Computed values

When the band of the antisymmetric deformation of CH3 bonded to Si (6 modes per cell) at the reacting site before the step O-SiMe3* + GaMe3 → O-GaMe2* + SiMe4 (earlier: SiMe3(NMe2) binds at O-H and loses NMe2 as HNMe2) on α-cristobalite SiO2(101) with 4.9 single silanols per nm² (1.6 nm² cell) is calculated with r2SCAN+rVV10 (remark: such values missed their lab check in r2SCAN+rVV10), the intensity-weighted centroid of the harmonic frequencies is 1455 cm^-1 and the harmonic frequency of the deuterated isotopologue (D replacing H) is 1049 cm^-1.
We ran r2SCAN+rVV10 on the band of the symmetric Si-Cl stretch of Cl bonded to Si (mixed with the skeletal bend at SiH bonded to two Cl and N; one mode per cell) at the reacting site after the step N-H* + SiHCl3 → N-SiHCl2* + HCl on β-Si3N4(0001) with NH2 and NH coverages of 6.0 and 6.0 nm⁻² (slab model with a cell area of 1.5 nm²) (remark: such values missed their lab check in r2SCAN+rVV10; the product may have lower forms; less sure, as it couples to atoms that were held) and found that its harmonic frequency ω is 506 cm^-1 and its harmonic frequency of the deuterated isotopologue (D replacing H) is 499 cm^-1.
We ran PBEsol at r2SCAN's lattice on a defect pair of a carbon dopant on an aluminum site and a gallium dopant on an aluminum site in α-aluminum oxide (charge +3, C1 symmetry, local vibrational mode: the 2nd highest of 3) (remark: its lab check passed, but had no case like this) and found that its harmonic frequency ω is 1373 cm^-1.
We ran r²SCAN on a vacancy of P next to interstitial H in zinc-blende GaP (F-43m) (charge -1, Cs symmetry, local vibrational mode: the highest of 3, mainly a stretch of Ga-H) (remark: rough, as the stretch pulls hard on its neighbours) and found that its harmonic frequency ω is 1583 cm^-1, its harmonic wavenumber for a supercell of 64 lattice sites with single-k-point sampling is 1583 cm^-1 and its harmonic frequency with the defect's H replaced by D is 1128 cm^-1.
When the band of the bend of SiH bonded to two Ge and Si (the lower in wavenumber of 2 such; one mode per cell) at the reacting site after the step SiH2* → SiH* + H* (bridging neighbouring atoms of two dimers in one row (Ge and Ge)) on (2×1)-reconstructed Si(001) with all other surface sites left bare (slab model with a cell area of 2.4 nm²) is calculated with rev-vdW-DF2 (remark: the product may have lower forms), the harmonic frequency ω is 451 cm^-1.
When the band of the rock of CH3 bonded to N (mixed with the antisymmetric N-C stretch of CH3 bonded to N; the lower in wavenumber of 2 such; 12 modes per cell) at the reacting site after the step Ti(NMe2)4 → Ti(NMe2)3* + NMe2* on Ru(0001) with hcp-site O at one-quarter-monolayer coverage in a (2×2) arrangement (slab model with a cell area of 1.0 nm²) is calculated with rev-vdW-DF2 (remark: such values missed their lab check in r2SCAN+rVV10; the product may have lower forms), the intensity-weighted centroid of the harmonic frequencies is 1062 cm^-1.
We ran GGA-PBEsol on the band of the Ta-Cl stretch of Cl bonded to Ta (one mode per cell) at the reacting site after the step TaCl5 → TaCl4* + Cl* on Ir(111) with no preadsorbed species (slab model with a cell area of 1.0 nm²) (remark: such values missed their lab check in r2SCAN+rVV10; the product may have lower forms) and found that its harmonic frequency ω is 375 cm^-1.
When a defect pair of a titanium dopant on a hafnium site and a hydrogen interstitial in polar orthorhombic hafnia (Pca2_1) (charge -3, C1 symmetry, local vibrational mode: the 3rd highest of 3) is calculated with r²SCAN, the harmonic frequency ω is 1086 cm^-1.
When C on S's site next to C on S's site in 2H-MoS2 (P63/mmc) (2H polytype, at the measured lattice, charge 0, D3h symmetry, local vibrational mode: the 5th highest of 5, mostly of atoms other than the defect's C and C, in a phonon gap) is calculated with r²SCAN (remark: its lab check passed, but had no case like this), the harmonic frequency ω is 273 cm^-1 and the harmonic frequency with both ¹²C atoms of the defect replaced by ¹³C is 272 cm^-1.
When the band of the Hf-O stretch of O bonded to Ge and Hf (mixed with the motion of the slab's own bonds; Ge-O stretch of O bonded to Ge and Hf; 2 modes per cell) at the reacting site after the step O-H* + Hf(NEtMe)4 → O-Hf(NEtMe)3* + HNEtMe on OH/H-terminated Ge(100)-(2×1) (one of each per dimer, all OH on the same side of the dimer row) (slab model with a cell area of 1.3 nm²) is calculated with r2SCAN+rVV10 (remark: the product may have lower forms), the intensity-weighted centroid of the harmonic frequencies is 323 cm^-1 and the harmonic frequency of the deuterated isotopologue (D replacing H) is 306 cm^-1.
When the band of the bend of CH bonded to two C and two Mo (mixed with the C-C stretch of CH bonded to two C and Mo; the highest in wavenumber of 7 such; one mode per cell) at the reacting site after the step RuCp2 → Ru(C5H5)* + C5H5* on Mo(110) with no preadsorbed species (slab model with a cell area of 1.1 nm²) is calculated with r2SCAN+rVV10 (remark: such values missed their lab check in r2SCAN+rVV10; the product may have lower forms), the harmonic frequency ω is 1360 cm^-1 and the harmonic frequency of the deuterated isotopologue (D replacing H) is 1234 cm^-1.
When F on O's site next to Si on Y's site in cubic Y2O3 (Ia-3) (charge 0, C1 symmetry, local vibrational mode: the highest of 3) is calculated with r²SCAN (remark: its lab check passed, but had no case like this), the harmonic frequency ω is 758 cm^-1, the harmonic LVM frequency ω with ³⁰Si instead of ²⁸Si as the defect Si atom is 749 cm^-1 and the harmonic vibrational frequency with ¹⁸O substituted for ¹⁶O at an O site 1.70 Å from the defect Si atom is 756 cm^-1.
When the band of the symmetric Al-Mo stretch of Mo bonded to four Al and four Cl (mixed with the motion of the slab's own bonds; Al-Cl stretch of Cl bonded to Al and Mo; one mode per cell) at the reacting site before the step MoCl4* → MoCl3* + Cl* (earlier: MoCl5 dissociates at its bond to Cl) on Al(111) with no preadsorbed species (slab model with a cell area of 1.1 nm²) is calculated with GGA-PBEsol (remark: such values missed their lab check in r2SCAN+rVV10), the harmonic frequency ω is 342 cm^-1.
We ran PBEsol at r2SCAN's lattice on a defect pair of a scandium dopant on a silicon site and antisite silicon on the carbon sublattice in 4H-silicon carbide (4H polytype, charge +3, Cs symmetry, local vibrational mode: the highest of 3, mostly of atoms other than the defect's Si, in a phonon gap) (remark: its lab check passed, but had no case like this) and found that its harmonic frequency ω is 687 cm^-1.
When a defect pair of a nitrogen dopant on an arsenic site and a selenium dopant on an arsenic site in zinc-blende gallium(III) arsenide (F-43m) (charge +1, Cs symmetry, local vibrational mode: the 2nd highest of 3) is calculated with r²SCAN, the harmonic frequency ω is 446 cm^-1, the harmonic wavenumber for a supercell of 64 lattice sites with single-k-point sampling is 451 cm^-1 and the ν̃_harm (¹⁴N → ¹⁵N at the defect's N) is 432 cm^-1.
We ran rev-vdW-DF2 on the band of the bend of OH bonded to three La (the lower in wavenumber of 2 such; one mode per cell) at the reacting site before the step O-H* + SiMe3(NMe2) → O-SiMe3* + HNMe2 on hydroxylated (0001) surface of hexagonal La2O3 with 10.0 OH groups per square nanometer (slab model with a cell area of 1.2 nm²) (remark: such values missed their lab check in r2SCAN+rVV10; one of several forms of this termination) and found that its harmonic frequency ω is 384 cm^-1.
We ran r²SCAN on a defect pair of a molybdenum dopant on a tungsten site and a hydrogen interstitial in 2H-tungsten diselenide (2H polytype, at the measured lattice, charge 0, C2v symmetry, local vibrational mode: the 3rd highest of 3) and found that its harmonic frequency ω is 857 cm^-1, its harmonic wavenumber for a supercell of 72 lattice sites with single-k-point sampling is 866 cm^-1 and its harmonic frequency with the defect's H replaced by D is 608 cm^-1.
We ran PBEsol at r2SCAN's lattice on a defect pair of a boron dopant on an aluminum site and a zirconium dopant on an aluminum site in wurtzite aluminum nitride (P6_3mc) (charge +1, C1 symmetry, local vibrational mode: the 3rd highest of 3 found about its light atoms, mostly of atoms other than the defect's B, in a phonon gap) (remark: its lab check passed, but had no case like this; the structure may be metastable in r2SCAN; the defect has a further local mode, which wasn't calculated) and found that its harmonic frequency ω is 584 cm^-1.
We ran r²SCAN on a defect pair of a carbon dopant on an arsenic site and a hydrogen interstitial in CuAu-I ordered InGaAs2 (In and Ga in alternate (001) planes (the real alloy is mostly random), charge 0, Cs symmetry, local vibrational mode: the 2nd highest of 6, a bend or wag of H across its bond to C) (remark: the structure may be metastable in r2SCAN) and found that its harmonic frequency ω is 815 cm^-1, its harmonic wavenumber for a supercell of 64 lattice sites with single-k-point sampling is 828 cm^-1 and its harmonic frequency with ¹³C substituted for ¹²C at the defect C atom is 811 cm^-1.
We ran r²SCAN on Al on Zn's site next to a vacancy of Te in ZnTe (F-43m) (charge +1, Cs symmetry, local vibrational mode: the 3rd highest of 4) (remark: the structure may be metastable in r2SCAN) and found that its harmonic frequency ω is 237 cm^-1 and its harmonic wavenumber for a supercell of 64 lattice sites with single-k-point sampling is 236 cm^-1.
When a defect pair of antisite phosphorus on the indium sublattice and a tin dopant on an indium site in ZB indium(III) phosphide (charge +1, Cs symmetry, local vibrational mode: the 3rd highest of 11, mostly of atoms other than the defect's P, in a phonon gap) is calculated with HSE06 at r2SCAN's lattice (remark: its lab check passed, but had no case like this), the harmonic wavenumber for a supercell of 64 lattice sites with single-k-point sampling is 287 cm^-1.
We ran PBEsol at r2SCAN's lattice on a defect pair of a silicon dopant on a hafnium site and an oxygen interstitial in HZO (HfZrO4) (Pc) (polar orthorhombic phase, Hf and Zr in alternate (001) planes, charge -2, at a 3-fold site of O, C1 symmetry, local vibrational mode: the 3rd highest of 3 found about its light atoms, mostly of atoms other than the defect's O and Si) (remark: its lab check passed, but had no case like this; may lie within the host's longitudinal optical band) and found that its harmonic frequency ω is 795 cm^-1.
We ran r2SCAN+rVV10 on a gain peak (mostly the N-H stretch of NH bonded to C and two Co) in the infrared difference spectrum (after less before, reacting groups only, field normal to the surface, 20 cm-1 line width) of the step aniline → NHPh* + H* (aniline dissociates at a bond to H) on Co(0001) with no preadsorbed species (slab model with a cell area of 0.8 nm²) (remark: such values missed their lab check in r2SCAN+rVV10; the product may have lower forms) and found that its harmonic frequency ω is 3358 cm^-1.
When the band of the O-C stretch of CH bonded to two C and O (mixed with the C-C stretch of CH3 bonded to C; one mode per cell) at the reacting site after the step O-AlMe(OiPr)* + H2O → O-Al(OH)(OiPr)* + CH4 (earlier: AlMe2(OiPr) monomer binds at O-H and loses Me as CH4) on amorphous InGaZnO4 surface model (OH coverage = 6.9 nm⁻²) (slab model with a cell area of 1.2 nm²) is calculated with rev-vdW-DF2 (remark: such values missed their lab check in r2SCAN+rVV10; one small patch, and a learned potential made the glass; the product may have lower forms), the harmonic frequency ω is 922 cm^-1.